Calculated properties

## dmitryivanovite (Al2CaO4)
HSE results
net moment: 0.00 μB/atom

## In2SrN2 [R-3m]
r²SCAN results
lattice thermal conductivity along a at 300 K by the Boltzmann equation in r2SCAN: 16.74 W/(m K)
lattice thermal conductivity along b at 300 K by the Boltzmann equation in r2SCAN: 16.74 W/(m K)
lattice thermal conductivity along c at 300 K by the Boltzmann equation in r2SCAN: 12.77 W/(m K)
free path beyond which half of the heat is carried at 300 K by the Boltzmann equation in r2SCAN: 40.5 nm
mean lattice thermal conductivity with one isotope of each element at 300 K by the Boltzmann equation in r2SCAN: 15.51 W/(m K)
share of the heat-carrying phonons' scattering that is by four-phonon collisions at 300 K by the Boltzmann equation in r2SCAN: 5.6 %